First-principles data

SrCO3 in C2/m
functional: r²SCAN
average volume of strontium atoms by Bader partitioning: 17.2 Å³
average volume of carbon atoms by Bader partitioning: 3.3 Å³
average volume of oxygen atoms by Bader partitioning: 15.5 Å³

Cs$_4$GaCl$_5$ in I4, no. 79
functional: r2SCAN+rVV10
m$_e$* in the ab plane: 11 m_0
electron mass parallel to the c-axis: 0.35 m_0